DFT results

r2SCAN gives Nb substituting for Zr in HfZrAl4 [F-43m] (1 in 4) a ΔE_sub of 0.8 eV. HSE12 gives a sheet of BiSF [P3m1] (3 layers) (remark: doubtful) an E_vac − E_CBM of 6.7 eV. LDA predicts that a neutral missing silver atom (12-fold site) in monoclinic Ag₆Sn₅ [C2/m, No. 12] (33-atom supercell) has an electronic DOS in a window of about ±0.4 eV centered on the Fermi energy of 0.364 states/eV per atom. HSE12s predicts that tetragonal Cs₂V₅O₁₃ [I4mm, No. 107] (remark: doubtful) has a calculated max. energy gap near EF of 2.994 eV. PBEsol predicts that a neutral interstitial hydrogen atom in orthorhombic Ga₂Al₃As₄Sb [Imm2, No. 44] (vs. pure elements, 30 atoms/cell) has a formation energy of 1.6 eV. HSE06 predicts that a (110) slab of tetragonal ZrPbO₄ [I4₁/a, No. 88] (film thickness 5.5 Å) has a calculated Eg^dir of 2.113 eV. r2SCAN+SOC gives WC-type MoN [P-6m2] an electronic DOS in a window of about ±0.4 eV centered on the Fermi energy of 0.550 states/eV per atom. HSE06 gives a (001) slab of monoclinic TiTa₂W₂Mo₄ [C2/m, No. 12] (film thickness 13.4 Å) an E_vac − EF of 4.7 eV.